Simulation summary

r2SCAN predicts that the AuLaSn (112̄0) surface in P6₃mc (slab thickness = 9.5 Å) (remark: doubtful: it includes the strain energy of another functional's geometry) has a surface energy of 1.11 J/m².

HISS+SOC predicts that the CaNRhSi (100) surface in P4/nmm (slab thickness = 3.9 Å) (remark: doubtful: it includes the strain energy of another functional's geometry) has a surface energy of 1.37 J/m².

vdW-DF-cx gives the hexagonal barium dibromide (101̄0) surface (slab thickness = 7.3 Å) (remark: doubtful: it includes the strain energy of another functional's geometry) a surface energy of 0.41 J/m².

HSE06 predicts that the GeTi₂ (001) surface in I4/mmm (slab thickness = 21.4 Å) (remark: doubtful: it includes the strain energy of another functional's geometry) has a surface energy of 1.68 J/m².

PET-OMAD-S (machine-learned potential) predicts that the (001) surface of CuPtSb in Cmce (12.9 Å film) has a surface energy of 1.39 J/m².

PET-OMat-S (machine-learned potential) gives the As₄CaCo₄La (101) surface in P4/mmm (slab thickness = 7.4 Å) a surface energy of 0.87 J/m².

HISS predicts that the Ag₇Cu₃ (110) surface in P4/mmm (slab thickness = 8.1 Å) (remark: doubtful: it includes the strain energy of another functional's geometry) has a surface energy of 0.99 J/m².

HISS predicts that the NbSbSi (101) surface in P4/nmm (slab thickness = 13.3 Å) (remark: doubtful: it includes the strain energy of another functional's geometry) has a surface energy of 1.91 J/m².

PBEsol predicts that the FeNi₆Pt₂ (001) surface in C2/m (slab thickness = 7.2 Å) has a surface energy of 2.59 J/m².

r2SCAN gives the L21 Au₂GdIn (110) surface (slab thickness = 9.8 Å) (remark: doubtful: it includes the strain energy of another functional's geometry) a surface energy of 0.98 J/m².

r2SCAN gives the CN₅Nb₂Ti₄ (100) surface in C2/m (slab thickness = 4.5 Å) a surface energy of 2.80 J/m².

r2SCAN gives the Ba₂BiO₆Sb (010) surface in C2/m (slab thickness = 6.0 Å) a surface energy of 0.76 J/m².